Calculated properties

When the (010) surface of Lu2MgPtO6 (P21/c) is calculated with DFT-r2SCAN, the E$_{surf}$ is 1.88 J/m².

We ran DFT-r2SCAN on the (112) surface of ZrMnAl (Cmcm) and found that its E$_{surf}$ is 2.05 J/m².

When the Mg$_2$SnSiAs$_4$ (100) surface (I$\bar{4}$) is calculated with r2SCAN+rVV10, the E$_{surf}$ is 0.97 J/m².

We ran DFT-r2SCAN on the NiCu$_2$Be$_2$ (107) surface (I4/mmm) (without spin polarization) and found that its E$_{surf}$ is 2.16 J/m².

When the Sc$_2$Ti$_2$O$_7$ (021) surface (C2/m) is calculated with DFT-r2SCAN, the E$_{surf}$ is 1.12 J/m².

When the (10-1) surface of TiVSb4 (P2/m) is calculated with DFT-r2SCAN, the E$_{surf}$ is 0.82 J/m².

We ran r2SCAN+rVV10 on the (110) surface of Ga5As3S3 (Pna21) (remark: perhaps lowered by a distortion) and found that its E$_{surf}$ is 0.64 J/m².

When the (001) surface of RbNbO3 (P4mm) is calculated with DFT-r2SCAN (remark: may be polar), the E$_{surf}$ is 0.62 J/m².

We ran DFT-r2SCAN on the Ir$_3$In$_6$Te (311) surface (Fmm2) and found that its E$_{surf}$ is 0.99 J/m².

When the (101) surface of Cu2S (P43212) is calculated with DFT-r2SCAN (remark: may be polar), the E$_{surf}$ is 0.49 J/m².

When the La$_4$GeS$_2$ (001) surface (Cmcm) is calculated with DFT-r2SCAN, the E$_{surf}$ is 0.77 J/m².

We ran DFT-r2SCAN on the (310) surface of Mg13In4Al12 (I-43m) and found that its E$_{surf}$ is 0.72 J/m².

We ran DFT-r2SCAN on the CaLu$_5$Sc$_5$SiO$_{18}$ (001) surface (Cm) (remark: may be polar) and found that its E$_{surf}$ is 1.14 J/m².

We ran DFT-r2SCAN on the (010) facet of ZnSiN$_2$ (zinc silicon nitride) (Pca2$_1$) and found that its E$_{surf}$ is 2.16 J/m².

We ran DFT-r2SCAN on the Cs$_{15}$AgPd$_8$I$_{16}$Cl$_{32}$ (22$\bar{1}$) surface (C2) and found that its E$_{surf}$ is 0.13 J/m².

We ran DFT-r2SCAN on the hexagonal BaTcO$_3$ (10$\bar{1}$1) surface (remark: may be polar) and found that its E$_{surf}$ is 1.28 J/m².

When the (100) surface of Zn3In3As4Te2 (P-4m2) is calculated with r2SCAN+rVV10, the E$_{surf}$ is 0.64 J/m².

We ran DFT-r2SCAN on the SrSi$_4$O$_9$ (20$\bar{2}$1) surface (P321) and found that its E$_{surf}$ is 1.33 J/m².

When the Li$_3$Ta$_8$Ru$_3$Ir$_5$Sn$_3$Ge$_5$ (10$\bar{1}$4) surface (R3m) is calculated with DFT-r2SCAN (remark: may be polar), the E$_{surf}$ is 2.24 J/m².

When the Sr$_3$MgCdSb$_2$Te$_2$ (01$\bar{1}$1) surface (P3m1) is calculated with r2SCAN+rVV10, the E$_{surf}$ is 0.58 J/m².

When the Co$_3$SbTe$_2$ (311) surface (Cmcm) is calculated with DFT-r2SCAN, the E$_{surf}$ is 0.56 J/m².

We ran DFT-r2SCAN on the (010) surface of KCuHfS3 (Cmcm) and found that its E$_{surf}$ is 0.33 J/m².

When the CuNi$_2$Te$_2$ (001) surface (Pmm2) (without spin polarization) is calculated with DFT-r2SCAN, the E$_{surf}$ is 0.32 J/m².

We ran DFT-r2SCAN on the LuCuHfS$_4$ (110) surface (P4$_1$22) and found that its E$_{surf}$ is 0.63 J/m².